Within r²SCAN+rVV10+SOC, tin substituting for bismuth (site 1 of 2) in Bi2 Ir1 Li1 O6 in R3, rhombohedral (substituted fraction x = 1/8) is found to have a density of states within about 0.4 eV of the Fermi level of 0.329 states/eV per atom.

Within DFT-r2SCAN, a neutral Sb-on-As antisite (site 3 of 4) in GaAl5As4Sb2 in P3m1 (48-atom cell) is found to have a mean outward shift of the defect site's first shell of neighbours of 0.123 Å and a largest shift of a host atom of 0.159 Å.